Compound, Symmetry, Case, Functional, Remark, Result
Li2NaTaS4, P-42m, +4.5% biaxial strain in the (001) plane, GW (G0W0 from HSE06), -, computed bandgap energy 6.0 eV
AgCuZnGeS4, I-4, -, HSE06, -, ΔEf -0.5 eV/atom
CuHg2BS4, I-4, -0.75% uniaxial strain along [100], r2SCAN, -, unit-cell edge length c 10.22 angstrom; mass density 6.529 g/cm3; average nearest-neighbor distance 2.145 angstrom; shortest S–X distance (X in the first shell) 1.942 angstrom; maximum first-shell S–neighbour separation r_max 1.943 angstrom; strain averaged over the two transverse directions 0.304 %
Ag2AlBS4, I-4, -, PBEsol, -, "min. optical phonon freq. at Γ (imag. as negative) 35.22 cm-1; mean clamped-ion dielectric constant 7.042; average lattice thermal conductivity at room temperature 1.404 W/(m·K); κL (⊥ c, 300 K) 1.460 W/(m·K); κL,c(300 K) 1.293 W/(m·K); average lattice thermal conductivity of the isotopically pure crystal at room temperature 1.419 W/(m·K)"
RuPtNi2Ge2, P4mm, -, HSE12s, -, computed bandgap energy 0.0 eV
GaB3N3As, R3m, -, r2SCAN+rVV10, -, volume per atom 9 Å^3/atom
Sc4IrAu, P4/mmm, -, WC, "doubtful: a missing or small moment may come from starting with too little spin, or none", maximum local spin moment 0.000 Bohr magnetons
Sc4Au3In, R-3m, -, PBEsol, without LO-TO splitting, maximum zone-center phonon frequency (no LO-TO splitting) 221 cm-1